{"compound": "amorphous HfO2 with 6.7×10¹⁴ OH/cm²", "system": "reaction [C6H4N3]* + Hf(NMe2)4 → NMe2* + [C6H4N3]Hf(NMe2)3* (Hf(NMe2)4 = tetrakis(dimethylamido)hafnium) at a full inhibitor layer of benzotriazole (bound by benzotriazole + OH* → C6H4N3* + H2O; 4.2 per nm²), less one molecule per cell,, surface cell area 1.19 nm²", "method": "optB88-vdW//r2SCAN+rVV10", "remark": "not checked against measurements; in the adsorbed product the ligand only bridges to the surface; one patch of a glass that a learned potential made", "reaction energy from the separated reactants to the adsorbed products [eV]": -1.27}
{"compound": "methylated amorphous SiO2 with 2.8 × 10¹⁴ Si-CH3/cm² and 1.4 × 10¹⁴ OH/cm² (SiOCH model)", "system": "reaction O-H* + Cu(dmap)2 → O-Cu(dmap)* + Hdmap (Cu(dmap)2 = bis(1-dimethylamino-2-propoxo)copper), surface cell area 1.45 nm²", "method": "optB88-vdW//r2SCAN+rVV10", "remark": "r2SCAN+rVV10 missed its lab check on barriers; one patch of a glass that a learned potential made; the slab may have a lower form", "energy barrier with respect to the adsorbed state [eV]": 0.42, "apparent activation energy relative to the separated reactants [eV]": -1.24}